Simulation summary

[DFT-r2SCAN] Pt2O3 (Cmmm): plasma frequency ωp = 1.87 eV, root-mean-square Fermi velocity = 2.23 ×10⁵ m/s, ρ0 × λ = 35.9 ×10⁻¹⁶ Ω m², smallest intraband plasma frequency = 1.18 eV, highest plasma frequency ωp in any direction = 2.18 eV, product of resistivity and electron mean free path along the most favourable axis = 28.3 ×10⁻¹⁶ Ω m²
[r2SCAN+rVV10] C11H11Br2NO5 (P-1): me* = 9.40 m₀
[DFT-HSE06] RbFeCrF6 (C2): max. abs. magnetic moment per Fe atom (within atomic spheres) = 3.51 μ_B, max. abs. magnetic moment per Cr atom (within atomic spheres) = 2.43 μ_B
[DFT-HSE06] ZnMnHfS4 (Imma): calculated direct gap Eg^dir = 0.60 eV
[DFT-r2SCAN] CaLuAgS3 (C2/m): electric field gradient Vzz at Ag = -7.24 ×10²¹ V/m², silver electric field gradient (EFG) asymmetry parameter = 0.03, electric field gradient Vzz at Ca = 1.31 ×10²¹ V/m², calcium electric field gradient (EFG) asymmetry parameter = 0.30, absolute value of the nuclear quadrupole coupling constant of calcium = 1.30 MHz, highest ν_NQR(Ca) = 0.275 MHz
[DFT-r2SCAN] Ba6PtAu2In (R3): plasma frequency ωp = 1.49 eV, root-mean-square Fermi velocity = 2.39 ×10⁵ m/s, ρ0 × λ = 55.4 ×10⁻¹⁶ Ω m², smallest intraband plasma frequency = 1.49 eV, highest plasma frequency ωp in any direction = 1.50 eV, product of resistivity and electron mean free path along the most favourable axis = 53.3 ×10⁻¹⁶ Ω m²
[r2SCAN+rVV10] Fr2NaEuI6 (Fm-3m): μ0M = 0.15 T, spin polarisation P(EF) = 78 %
[DFT-r2SCAN] Ag6Ga (R-3m): ρλ along the worst axis = 10.9 ×10⁻¹⁶ Ω m²